Simulation summary

r2SCAN+rVV10 gives the short-circuited Mo(110)/Pca2_1-Hf0.5Zr0.5O2(001)/Mo(110) heterostructure (8 cation planes thick, ordered alloy, bcc Mo strained to fit the film, abrupt single-domain model, polarization counted from cubic fluorite, with 1/2 O removed and 1/2 N added for each outermost cation at its top interface) (remark: not checked against measurements; such voltages were far off in lab checks, mostly with the wrong sign) a top-minus-bottom electron barrier asymmetry at D = 0, expressed as a voltage of -0.11 V. PBEsol on r2SCAN+rVV10 geometries predicts that the short-circuited Ru(0001)/Pca2_1-Hf0.5Zr0.5O2(111)/Ru(0001) heterostructure (6 cation planes thick, ordered alloy, hcp Ru strained to fit the film, abrupt single-domain model, polarization counted from cubic fluorite, with 1/4 O removed for each outermost cation at its top interface) (remark: not checked against measurements; such voltages were far off in lab checks, mostly with the wrong sign) has a top-minus-bottom electron barrier asymmetry at D = 0, expressed as a voltage of -0.13 V. RPBE on r2SCAN+rVV10 geometries gives the short-circuited W(110)/Pca2_1-Hf0.5Zr0.5O2(001)/W(110) heterostructure (8 cation planes thick, ordered alloy, bcc W strained to fit the film, abrupt single-domain model, polarization counted from cubic fluorite, with 1/6 O removed for each outermost cation at its top interface) (remark: not checked against measurements; such voltages were far off in lab checks, mostly with the wrong sign) a top-minus-bottom electron barrier asymmetry at D = 0, expressed as a voltage of -0.08 V.